First-principles data

At the PBE0-D3(BJ)//ωB97X-D3(BJ) level, the gas-phase dissociative ionization e⁻ + IrHF3 → IrF3 + H⁺ + 2 e⁻ (remark: not checked against measurements) shows a thermochemical threshold at 0 K of 16.08 eV.

According to r2SCAN-D4//ωB97X-D3(BJ), the gas-phase dissociative electron attachment e⁻ + EtOH → CH3CHOH + H⁻ (parent molecule: ethanol) (remark: not checked against measurements) has a thermochemical threshold at 0 K of 3.08 eV.

According to B2GP-PLYP-D3(BJ)//ωB97X-D3(BJ), the gas-phase dissociative ionization e⁻ + SnCl2(OH)2 → SnCl2(OH) + OH⁺ + 2 e⁻ (remark: not checked against measurements) has a thermochemical threshold at 0 K of 16.55 eV.

At the PBE0-D3(BJ)//ωB97X-D3(BJ) level, gas-phase GaCl(NH$_2$)⁺ production via e⁻ + GaCl(NH$_2$)$_2$ → GaCl(NH$_2$)⁺ + NH$_2$ + 2e⁻ (remark: not checked against measurements) shows a thermochemical threshold at 0 K of 11.10 eV.